{"compound": "C3Sn3Si2", "space_group": "Cm, #8", "method": "HSE06", "electron effective mass [electron masses]": 0.31}
{"compound": "Y4InSnC2", "space_group": "P-6m2, #187", "system": "point defect Pb(In), substitution level 1/4", "method": "LDA", "remark": "doubtful: it includes the strain energy of another functional's geometry", "substitution energy [eV]": -0.62}
{"compound": "(010)-oriented CuInSTe surface", "space_group": "Cc, #9", "system": "8.2 Å thin film", "method": "GW (G₀W₀@r2SCAN)", "calculated band gap [eV]": 1.90}
{"compound": "NaBC", "space_group": "P63/mmc, #194", "system": "point defect Si(B), substitution level 1/18", "method": "r2SCAN", "lattice constant a [Å]": 2.829, "mean distance from the doped site to its 3 nearest neighbours [Å]": 1.783}
{"compound": "TiCoSi", "space_group": "P-62m, #189", "method": "rMS-RPBEl", "remark": "doubtful: the average over energy may be far from the value at the Fermi level itself, and can even change the other way", "density of states within about 0.4 eV of the Fermi level [states/eV per atom]": 0.638}
{"compound": "(100)-oriented NiCu2Si surface", "space_group": "I-4m2, #119", "system": "9.0 Å thin film", "method": "MS-B86bl", "remark": "doubtful: it includes the strain energy of another functional's geometry", "surface energy [J/m²]": 1.69}
{"compound": "Pt2S2SeTe", "space_group": "Cm", "system": "neutral Cu interstitial, 36-atom cell, from the pure elements", "method": "r2SCAN", "remark": "doubtful: it includes the strain energy of another functional's geometry", "formation energy [eV]": 1.33}
{"compound": "FeCo2InN", "space_group": "P4/mmm, #123", "system": "point defect P(N), substitution level 1/6", "method": "PBEsol", "substitution energy [eV]": 0.77}